Simulation summary

With r²SCAN, we obtain for the (101̄0) surface of bromellite (BeO) (BeO-terminated, with BeO beneath) an offset of occupied surface levels above the VB edge of 0.24 eV, an offset of the empty surface band minimum below the bulk CBM of 1.86 eV and a direction-averaged surface stress (tensile positive) of -0.9 N/m.

Calculations on ordered Mg₀.₇₅Zn₀.₂₅O(001) [P4/mmm] (MgO-terminated, with MgO and MgO beneath, from the bulk band edges) with HSE yield an IP of 5.4 eV.

With r²SCAN, we obtain for a defect pair of a Ti atom occupying a Hf lattice site and a Sr atom occupying a Hf lattice site in o-HfO₂ [Pca2₁] a metastable trap level E_t − E_v (1-/2-) of 0.47 eV.

With r²SCAN, we obtain for Ni₅Mn(131) [Cmmm] (Ni5Mn-terminated, with Ni5Mn beneath) a Δz of surface Ni (positive away from the slab center) of -0.05 angstrom and a Δz of surface Mn (positive away from the slab center) of 0.10 angstrom.